Computed values

| compound | space group | case | functional | formation energy [eV] |
|---|---|---|---|---|
| Pt3CuAl2 | P4/mmm | neutral Cu vacancy, 24-atom cell, from the pure elements | MACE-MPA-0 (machine-learned potential) | 0.88 |
| cubic Y₁₂Ni₆Sn | Im3̄ | neutral tin antisite on the nickel site (Sn_Ni), supercell size: 38 atoms, reference: pure elements | r2SCAN | -0.24 |